* CdO₂Sn in P4/nmm: RPBE (remark: doubtful: it includes the strain energy of another functional's geometry) E_form -0.87 eV/atom
* Hf4TiC5 in Immm: PBEsol E_form -0.94 eV/atom
* CoFeNiPt in Pmmm: BLYP (remark: doubtful: it includes the strain energy of another functional's geometry) E_form -0.08 eV/atom
* Sn2Te3S in Cm: r2SCAN+D3(BJ) E_form -0.21 eV/atom
* AsGaInP in Pmm2: PBEsol E_form -0.25 eV/atom
* Bi₂NbSbSe₁₄Y₄ in C2/m: SevenNet-0 (machine-learned potential) E_form -0.96 eV/atom
* SnO (stannous oxide) in Cmce: LDA (remark: doubtful: it includes the strain energy of another functional's geometry) E_form -1.24 eV/atom [expt.: SnO (P4/nmm): formation enthalpy -285.8 kJ/mol (298 K)]
* Hf₄SSe₆Te in P3m1: rev-vdW-DF2 E_form -1.37 eV/atom
* Sc5Al2P7 in C2/m: SevenNet-l3i5 (machine-learned potential) E_form -1.13 eV/atom
* ScGaP2O8 in P-4: r2SCAN E_form -2.65 eV/atom
* H2TaSbS6 in R3: PBE+D3(BJ) E_form -0.23 eV/atom
* MoN₄Nb₂Zr in P3m1: PBEsol E_form -1.12 eV/atom
* KBi4O6I in P6/mmm: LDA E_form -1.09 eV/atom
* O₆RuSr₂Zr in P4/mcc: PBE E_form -2.55 eV/atom
* C₃NbTa₂ in Immm: SevenNet-0 (machine-learned potential) E_form -0.61 eV/atom
* GeSnSSe in Pmm2: PBE E_form -0.29 eV/atom
* GeO₆Si₂ in C2: r2SCAN E_form -2.62 eV/atom
* Ti2Ru3RhAl2 in P4/mmm: PBEsol E_form -0.76 eV/atom
* As₂Cu₄Se in P-6m2: revTPSS (remark: doubtful: it includes the strain energy of another functional's geometry) E_form 0.33 eV/atom
* NbS₂TaTe₂ in P-6m2: LDA (remark: doubtful: it includes the strain energy of another functional's geometry) E_form -0.75 eV/atom
* In₄Se₃ (tetraindium triselenide) in R-3m: SCAN (remark: doubtful: it includes the strain energy of another functional's geometry) E_form -0.45 eV/atom
* BFeNi₂W₃ in Fd-3m: PBE E_form -0.04 eV/atom
* C₂SiW in Pm: r2SCAN E_form 0.25 eV/atom
* TaAg in Cmmm: PBE E_form 0.35 eV/atom
* PtHg3Se3Te in P4/mmm: PET-OMat-S (machine-learned potential) E_form 0.03 eV/atom
* BeK₄P₂ in R-3m: PBE E_form -0.39 eV/atom
* Ba₂CuSe₃ in P-6: PW91 (remark: doubtful: it includes the strain energy of another functional's geometry) E_form -1.13 eV/atom
* In2GaAlP4 in Pmm2: PET-MAD-S 1.6+D3(BJ) (machine-learned potential) E_form -0.47 eV/atom
* Fe₃Mn₃Si₂ in P-6m2: PET-OMat-S (machine-learned potential) E_form -0.25 eV/atom
* ScGaN2 in P3m1: PBE E_form -1.00 eV/atom
* CoPtNi2Si4 in Pm: PBEsol E_form -0.63 eV/atom
* IrP₂ (iridium diphosphide) in P2₁/c: LDA (remark: doubtful: it includes the strain energy of another functional's geometry) E_form -0.81 eV/atom